DFT results

## Y2AlGe3 (Pnma), (103) slab
r²SCAN results
work function: 3.40 eV

## Sc7V9O24 (P1), element: V
PBEsol+U+V (U and V by linear response) results
largest moment of an atom by PBEsol+U+V: 1.58 μB

## NiAs-type iron monoantimonide
r²SCAN results
largest atomic moment: 2.54 μB
magnetisation: 0.00 T
size of the spin polarisation at Fermi level: 0.00 %
lead of parallel spins over the best other order: -136 meV per magnetic atom

## ordered Li2Mg0.5Hg0.5 (P21/m), (013) slab
r²SCAN results
surface energy: 0.66 J/m2